DFT results

BaCu2O3 (Cmmm) | r2SCAN+U (remark: without scattering by spins) | κ_ph,a (300 K, r2SCAN+U BTE) 9.15 W/m·K | lattice thermal conductivity along the b axis at 300 K (BTE, r2SCAN+U) 7.44 W/m·K | lattice thermal conductivity along the c axis at 300 K (BTE, r2SCAN+U) 3.73 W/m·K | largest eigenvalue of κ_lat (r2SCAN+U, phonon BTE, T = 300 K) 9.15 W/m·K | average κ_L at 300 K without isotope scattering (r2SCAN+U, phonon BTE) 6.81 W/m·K